We ran r2SCAN+rVV10 on a freestanding HfO$_2$ membrane with (110) faces and 4 cation layers, derived from the tetragonal P42/nmc polymorph (clean slab with symmetry constraints, indexed to a 3.6 × 3.6 × 5.2 Å bulk cell) (remark: this method missed its lab check; keeps its phase only while its symmetry is held) and found that its cation layer 1–2 spacing change vs. bulk (layer 1 at surface, avg. of both sides) is 2.8 % and its cation layer 2–3 spacing change vs. bulk (layer 1 at surface, avg. of both sides) is 1.3 %.
We ran r2SCAN+rVV10 on an unsupported 2-cation-layer (111) slab cleaved from ferroelectric o-Hf$_{0.5}$Zr$_{0.5}$O$_2$ (Pca21) (unpassivated surfaces, lateral cell optimized, polar direction c, Hf and Zr ordered in alternate layers, areas and face polarities refer to the film as cut) (remark: this method missed its lab check; the film left that phase as it relaxed, and what it became depends on the search) and found that its interlayer relaxation between cation layers 1 and 2 relative to the bulk (numbered from the positive polar surface) is 8.1 %.
When an unsupported 6-cation-layer (101) slab cleaved from ferroelectric o-ZrO$_2$ (Pca21) (polar c axis, bare surfaces) is calculated with r2SCAN+rVV10 (remark: this method missed its lab check; it may have no barrier to the lower form; only metastable), the interlayer relaxation between cation layers 1 and 2 relative to the bulk (numbered from the positive polar surface) is -24.5 %, the interlayer relaxation between cation layers 2 and 3 relative to the bulk (numbered from the positive polar surface) is 11.8 %, the interlayer relaxation between cation layers 3 and 4 relative to the bulk (numbered from the positive polar surface) is -3.8 %, the interlayer relaxation between cation layers 4 and 5 relative to the bulk (numbered from the positive polar surface) is 6.5 % and the interlayer relaxation between cation layers 5 and 6 relative to the bulk (numbered from the positive polar surface) is -11.8 %.